DFT-HSE06 predicts that NiAgCu2 in P2/m, No. 10 has an electronic density of states near the Fermi level (within about 0.2 eV) of 0.284 states/eV per atom and a mean Fermi velocity ⟨vF⟩ of 9.107 10⁵ m/s. DFT-PBEsol predicts that Co2PtNi9 in P4/mmm, No. 123 has an electronic density of states near the Fermi level (within about 0.4 eV) of 1.397 states/eV per atom, a spin polarisation of the electronic states near the Fermi level of -64.11 % and a maximum local spin moment of 1.764 Bohr magnetons. DFT-r2SCAN predicts that NaLaTa2O6 in Fm-3m, No. 225 has a D_calc of 8.013 g/cm³, a mean nearest-neighbour (NN) spacing of 2.168 Å, a lattice parameter along the a axis of 8.009 Å and a Na-site bond length averaged over the 12 nearest neighbours of 2.832 Å. DFT (LDA) gives carbon dioxide-V a G_VRH of 130.9 GPa, an aggregate Young's modulus Y (VRH) of 309.0 GPa, a c11 of 327.8 GPa, a c12 of -14.55 GPa and a c13 of 139.0 GPa. As measured, CO2 (solid, Pa-3) has a Young's modulus of 13.12 GPa (80 K).